When transition state 3 of the Si(GeH3)F2-GeH3 + OH⁻ reaction in water (Si–Ge scission pathway, cluster model of SiGe) (3 further explicit waters, etchant at 1 mol/L, associative path; at this point: H transfer) is calculated with ωB97M-V/SMD//B3LYP-D4, the partial charge on the central Si from IAO population analysis is 1.64 e and the IAO charge on the leaving Ge is -0.18 e.
We ran ωB97M-V/SMD//B3LYP-D4 on the second intermediate in the aqueous cleavage of the Si-Ge bond of SiH2(GeH3)-GeH3 (a cluster model of SiGe) by water (helped by ethylenediamine) (3 further explicit waters, etchant at 1 mol/L, associative path; at this point: with the bond broken and a new group on the center) and found that its partial charge on the central Si from IAO population analysis is 0.89 e, its IAO charge on the leaving Ge is -0.37 e and its Wiberg bond order (WBO) of the new silicon–oxygen bond is 0.78.